Computed values

PBEsol run on amorphous SiO2 with 4.1 OH per nm², band of the symmetric C-H stretch of CH2 bonded to two C (mixed with the symmetric C-H stretch of CH3 bonded to O; one mode per cell) at the reacting site after the step O-H* + Si(nPr)(OMe)3 → O-Si(nPr)(OMe)2* + MeOH, 1.5 nm² cell (remark: one small patch, and a learned potential made the glass; the product may have lower forms) finished: average bond length for the stretching mode = 1.106 Å
rev-vdW-DF2 run on β-Si3N4(0001) with 6.0 NH2 and 6.0 NH per nm², band of the antisymmetric N-H stretch of weakly hydrogen-bonded NH2 bonded to Si (5 modes per cell) at the reacting site after the step N-H* + MoCl5 → N-MoCl4* + HCl, 1.5 nm² cell (remark: the product may have lower forms) finished: average bond length for the stretching mode = 1.020 Å
r²SCAN+rVV10 run on Si(100)-(2×1) with coadsorbed NH2 and H (one pair per dimer, all NH2 along one edge of the dimer row), band of the antisymmetric N-H stretch of NH2 bonded to Si (the higher in wavenumber of 2 such; one mode per cell) at the reacting site after the step N-H* + MoO2Cl2 → N-MoO2Cl* + HCl, 1.2 nm² cell (remark: the product may have lower forms) finished: average bond length for the stretching mode = 1.012 Å, bond-projected interatomic force constant in Cartesian coordinates = 41.8 eV/Å²